Rb₂GdTmO₄ (P3̄m1, #164); r²SCAN; mean electron effective mass 0.72 electron masses
BaIr₄Se₈ (C2/m, #12); r²SCAN; elastic constant (C44) 46.4 GPa; elastic constant (C55) 59.2 GPa; elastic constant (C66) 51.3 GPa; elastic constant (C15) 3.4 GPa; elastic constant (C25) 8.3 GPa; elastic constant (C35) -3.6 GPa
K3Cu2Cl9 (P-3m1); r²SCAN; nearest neighbours (Cu–Cl) 2.28 Å; nearest neighbours (K–Cl) 3.37 Å
La₃Co₂Si₃ (P2₁/m, #11); r²SCAN; bulk modulus 56 GPa
Cs2Ce2PuS6 (C2/m); HSE; calculated band gap 0.89 eV
AgTi₂Se₄ (P2/m, #10); r²SCAN; elastic constant (C44) 13.4 GPa; elastic constant (C55) 17.0 GPa; elastic constant (C66) 39.1 GPa; elastic constant (C15) 1.2 GPa; elastic constant (C25) 0.3 GPa; elastic constant (C35) 4.3 GPa
SrLa₃Rh (P6₃/mmc, #194); r²SCAN; resistivity times mean free path along worst axis 38.9 ×10⁻¹⁶ Ω m²; spin polarisation of current -27 %
NbRhPt₃ (Cmcm, #63); r²SCAN; formation energy -0.59 eV per atom
LiAcPuO₆ (P312, #149); r²SCAN; mean Bader charge (Li) 0.91 e; mean Bader charge (Ac) 2.42 e; mean Bader charge (Pu) 2.82 e; mean Bader charge (O) -1.02 e
CoGeAs (P2₁/c, #14); r²SCAN; states at the Fermi level 0.31 per eV per atom
Rh₈SnSb₂ (Immm, #71); r²SCAN; plasma frequency 2.72 eV; rms Fermi velocity 3.02 ×10⁵ m/s; resistivity times mean free path 22.6 ×10⁻¹⁶ Ω m²; lowest plasma frequency 2.45 eV; highest plasma frequency 2.95 eV; resistivity times mean free path along best axis 20.3 ×10⁻¹⁶ Ω m²
HfZr₂O (Pnna, #52); r²SCAN; states at the Fermi level 0.42 per eV per atom